Computed values

When the first transition state in the aqueous cleavage of the W-N bond of WO2(OH)-NHWO2OH (a cluster model of the oxidised surface of a nitride of W) by HCl (3 further explicit waters, etchant at 1 mol/L, its parts already together, a path on which the metal first binds the new group; at this point: W-Cl forms) is calculated with ωB97M-V/SMD//B3LYP-D4, the Wiberg bond index (WBI) for the W-N bond to the departing group is 0.51, the net atomic charge of the tungsten centre from intrinsic atomic orbitals is 2.04 e, the intrinsic atomic orbital (IAO) charge of the departing nitrogen is -0.93 e and the Wiberg bond order of the W–Cl bond being formed is 0.05.